When Mg3Rh3Ge in R-3m is calculated with DFT (PBEsol), the elastic tensor component C33 is 190.5 GPa, the elastic tensor component C44 is 66.00 GPa, the Poisson's ratio (Hill) is 0.268, the polycrystalline P-wave velocity is 5.651 km/s, the isotropic aggregate VS is 3.181 km/s and the Debye temperature from elastic wave velocities is 419.7 K.
We ran DFT (PBEsol) on Ga2AlBAs4 in P-42m and found that its ΔEf is -0.16 eV per atom.